First-principles data

- one CO2 molecule on free-standing monolayer h-BN with a triangular nine-atom hole (six B and three N) whose 9 rim atoms each carry one H, at the transition state for permeation: r2SCAN+rVV10 distance between the closest pair of molecule C and sheet N atoms 3.07 Å, longest C-O bond length in the molecule 1.169 Å, pore expansion (mean in-plane displacement of the nearest atoms away from the guest) 0.05 Å, maximum atomic displacement in the sheet 0.36 Å, ΔE$_{def}$ of the membrane 0.07 eV, total m$_{spin}$ 0.00 Bohr magnetons